1. InGa2P2As (Cm): PBEsol (remark: doubtful) mean electronic relative permittivity 12.00, mean lattice thermal conductivity at 300 K 27.45 W/(m K), mean lattice thermal conductivity at 300 K with a single isotope of each element 27.85 W/(m K), long-wavelength refractive index (mean over directions) 3.464
2. Na2AuCl (Fm-3m): EV93 mean electronic relative permittivity 4.321, long-wavelength refractive index (mean over directions) 2.079, birefringence (extraordinary less ordinary index) 0.000
3. CuMgZnAlS4 (I-4): r²SCAN+D3(BJ)-ATM mean electronic relative permittivity 5.211, long-wavelength refractive index (mean over directions) 2.283, birefringence (extraordinary less ordinary index) -0.027
4. TlO3Cl (R3m): PBEsol mean electronic relative permittivity 3.411, long-wavelength refractive index (mean over directions) 1.847, birefringence (extraordinary less ordinary index) -0.161
5. LaY2Cu3O6 (C2/m): r²SCAN mean electronic relative permittivity 4.625, long-wavelength refractive index (mean over directions) 2.151
6. FrNaSe (P4/nmm): r²SCAN mean electronic relative permittivity 3.998, long-wavelength refractive index (mean over directions) 2.000, birefringence (extraordinary less ordinary index) -0.008
7. NaYAs2O7 (C2), +2% [100] uniaxial strain, lateral dimensions fixed: r²SCAN+D3(BJ)-ATM mean electronic relative permittivity 2.880, long-wavelength refractive index (mean over directions) 1.697
8. MgAs2 (Pna21): r²SCAN+D3(BJ)-ATM mean electronic relative permittivity 7.823, long-wavelength refractive index (mean over directions) 2.797